formula & space group & case & theory & remark & surface energy γ [J/m²] \\
\hline
hexagonal Laves phase ScRu$_{2}$(10$\bar{1}$2) surface & - & - & r²SCAN+rVV10 & - & 2.5 \\
CsAs$_{2}$Te$_{4}$(010) surface & P1 & - & DFT-r2SCAN & - & 0.1 \\
Mg$_{4}$Sb$_{2}$Te(100) surface & I$\bar{4}$2d & - & r²SCAN+rVV10 & - & 0.5 \\
La5AgTe4 & C2/m & (31-1) surface & DFT-r2SCAN & - & 0.7 \\
PbNi$_{4}$O$_{8}$(001) surface & P$\bar{1}$ & - & DFT-r2SCAN & may be polar & 0.4 \\
Pb$_{16}$Zn$_{4}$Ti$_{4}$Nb$_{7}$AsO$_{48}$(021) surface & Cm & - & DFT-r2SCAN & - & 0.8 \\
W$_{5}$N$_{6}$(11$\bar{2}$1) surface & P6$_{3}$/mcm & - & DFT-r2SCAN & - & 2.8 \\
Hf$_{2}$GaSbP$_{2}$(001) surface & P$\bar{4}$m2 & - & r²SCAN+rVV10 & - & 0.4 \\